DFT results

HSE06 gives a two-dimensional crystal of Zr2VSe6 a largest on-site spin moment of 1.164 μ_B.
rev-vdW-DF2 gives the (11-20) surface plane of ordered YP0.8Sb0.2 [R-3m] (4.0 Å thick) an IP of 4.42 eV.
r2SCAN+rVV10+SOC predicts that In4AlP2Sb3 [Cm] (remark: doubtful: the gap is so narrow that the bands may be inverted) has an orientationally averaged effective hole mass (harmonic average) of 0.070 m_0.
r2SCAN gives Y2CoNi3Si4 [P-4m2] a lattice parameter a of 3.932 Å, a cell length c of 9.475 Å, a volumetric mass density of 5.954 g/cm³, a ⟨dNN⟩ of 2.447 Å and an average distance d_avg from Si to the 4 nearest atoms of 2.304 Å.
HSE06 gives Zr3C2 [Immm] a V/N of 15.5 Å^3/atom.
r2SCAN predicts that a Se substitutional on Te (Se_{Te}) (site 3 of 3) in Ag2SnTe3 [Cc] (1/18 substitution) has a lattice parameter a of 7.806 Å, a lattice parameter b of 13.72 Å, a cell length c of 7.851 Å, an average bond length at the dopant site (4 nearest neighbors) of 2.632 Å and a relative variation of the volume per atom of -1.034 %.
rMS-RPBEl predicts that a two-dimensional crystal of VSiTe [P4/nmm] (2L) has a work function φ of 4.37 eV.
r2SCAN+D3(BJ)-ATM gives a potassium-for-rubidium substitution in monoclinic Cs3RbHg2Sn2 [Pm, #6] (on 1 of 4 sublattice sites) a substitution energy of 0.04 eV.
HSE06 gives the (100) surface plane of Lu2TlF7 [Cmmm] (6.9 Å thick) an IP of 8.84 eV.
r2SCAN+D3(BJ)-ATM predicts that Ga4Al2AsSb5 [C2] (remark: doubtful) has an electron effective mass m* of 0.06 m_0.
BLYP gives a W substitutional on Ta (W_{Ta}) (site 2 of 2) in Ta4VMoC4 [P-1] (1/12 substitution) (remark: doubtful: it includes the strain energy of another functional's geometry) a substitution energy of 0.99 eV.
PBEsol predicts that the neutral Ni vacancy (V_{Ni}) (14-fold site) in Pt2Ni3Al5 [P4/mmm] (vs. pure elements, 40 atoms/cell) has a formation energy E_f of 1.15 eV.
r2SCAN predicts that the (001) surface of K2IrCl2Br4 [C2/m] (11.7 Å film) has a work function φ of 6.02 eV.
r2SCAN+SOC predicts that the neutral Ca vacancy (V_{Ca}) (17-fold site) in Ca3Mg3In8 [C2/m] (28-atom supercell) has a N(E) within ~0.4 eV of EF of 0.325 states/eV per atom.
HSE06 gives the (11-20) surface plane of HgAs2 [P-3m1] (7.4 Å thick) a calculated minimum vertical band gap of 1.101 eV.
TM gives a neutral Si-on-Mg antisite (8-fold site) in Sr2Mg5Si3 [P4mm] (30-atom cell, from the pure elements) (remark: doubtful: it includes the strain energy of another functional's geometry) a formation energy E_f of 0.46 eV.
r2SCAN+SOC gives the neutral Pt vacancy (V_{Pt}) (next to 4 Ga and 8 Pt) in TiPt6Ga [P4/mmm] (vs. pure elements, 32 atoms/cell) (remark: doubtful) a formation energy E_f of 1.13 eV.
MACE-MPA-0 (machine-learned potential) predicts that Sr2CaPdAl3Ge2 [Amm2] has a K0 of 51 GPa.
OFR2 gives the neutral Hf vacancy (V_{Hf}) (site 1 of 2) in Hf3Ta2NbC6 [P-1] (24-atom supercell) a N(E) within ~0.4 eV of EF of 0.224 states/eV per atom.
r2SCAN predicts that the (100) surface plane of Ca2Ti2SnO8 [C2/m] (10.4 Å thick) has an IP of 3.93 eV.
r2SCAN+D3(BJ) gives B substituting for N (site 2 of 2) in AgC4N3 [Ima2] (16.7% B) a lattice parameter a of 8.324 Å and a d_avg (doped site to nearest atom) of 1.393 Å.
HSE06 predicts that the neutral Sn vacancy (V_{Sn}) in Sc3Ir2CoSn3 [P-62m] (27-atom supercell) has a N(E) within ~0.4 eV of EF of 0.322 states/eV per atom, a degree of spin polarisation around EF of -3.04 %, a total spin moment per cell of 2.701 μ_B and a largest on-site spin moment of 1.323 μ_B.
PBEsol predicts that the (11-20) surface plane of Mg2Cd2S3Te [R3m] (10.5 Å thick) has an electron affinity χ of 4.06 eV.
HISS gives Ca2AgGa5 [Cmcm] a calculated VBM–CBM gap of 0.00 eV.
PBEsol gives a neutral P vacancy (site 2 of 4) in TaNb5P6 [C2] (36-atom cell, from the pure elements) (remark: doubtful) a formation energy E_f of 4.36 eV.
PBEsol predicts that the (100) surface plane of AgAl3 [Pmmn] (7.3 Å thick) (remark: doubtful) has a N(E) within ~0.2 eV of EF of 0.265 states/eV per atom.
r2SCAN+D3(BJ) gives NiI3 [R-3] a magnetic moment per atom of 0.25 Bohr magnetons per atom.
r2SCAN gives the neutral Ag self-interstitial (Ag_{i}) in Ag5Cu [P4/mmm] (24-atom supercell) a N(E) within ~0.4 eV of EF of 0.248 states/eV per atom.
PET-OMat-S (machine-learned potential) predicts that Ta3W2Mo3 [Immm] (remark: without LO-TO splitting) has a top zone-centre optical mode of 239 cm⁻¹.
HSE06 predicts that a Zn substitutional on Li (Zn_{Li}) in KLiCu2Br4 [I222] (1/4 substitution) has a calculated maximum bandgap in the neighbourhood of the Fermi energy of 2.446 eV and a calculated HOMO-LUMO gap of 0.000 eV.
rMS-RPBEl predicts that Ni substituting for Co in Li2CoCrO4 [P2/m] (1 in 8) has a calculated maximum bandgap in the neighbourhood of the Fermi energy of 1.246 eV and a calculated HOMO-LUMO gap of 0.016 eV.
r2SCAN gives Ta2W4Mo [R-3m] a N(E) within ~0.4 eV of EF of 0.386 states/eV per atom.